Simulation summary

Sr3SSe2 (P-3m1) (+0.5% uniaxial strain along [1-100]) was studied in hybrid DFT (HSE06), where its mean transverse normal strain equals -0.126 %.

Within DFT (r2SCAN), TiAl3-type Ga3Nb (uniaxial [001] strain of +1.6%) is found to have a mean transverse normal strain of -0.226 %.

GaAl3AsSb3 (R3m) (+1.5% uniaxial strain along [1-100]) was studied in DFT (r2SCAN), where its mean transverse normal strain equals -0.345 %.

GaInTe (P3m1) (uniaxial [0001] strain of +2%) was studied in DFT (r2SCAN), where its mean transverse normal strain equals -0.872 %.

Within DFT (r2SCAN), ZnO (R3m) (uniaxial [0001] strain of +1.5%) is found to have a mean transverse normal strain of -0.465 %.

Within DFT (r2SCAN), ordered In0.6Al0.4Sb0.4As0.6 (R3m) (uniaxial [1-100] strain of -2%) is found to have a mean transverse normal strain of 0.565 %.

AlCa3N3 (P4/mmm) (uniaxial [001] strain of -1%) was studied in DFT (r2SCAN), where its mean transverse normal strain equals 0.279 %.

ordered Mg0.5Cd0.25Zn0.25O (R-3m) (uniaxial [0001] strain of +1%) was studied in DFT (PBEsol), where its mean transverse normal strain equals -0.254 %.